Ru(10-11) slab with a single In-for-Ru substitution at 0.3 Å depth by RPBE on rescaled rev-vdW-DF2 geometries (remark: the same calculation in rev-vdW-DF2 missed its lab check on pure metals) → ΔE for host + InH3(g) → host with In in place of one Ru + 3/2 H2(g) + Ru(s) -2.69 eV, solute segregation energy (zero at the corresponding site 4.4 Å deep, negative where this site is more stable) -2.09 eV
Co/Si-terminated (110) face of CoSi2 with one tantalum atom substituted at a top-layer cobalt site by rev-vdW-DF2 (remark: this method missed its lab check on pure metals) → Ta_Co defect formation energy (μ_Ta from solid Ta, μ_Co from ferromagnetic bulk Co) 1.44 eV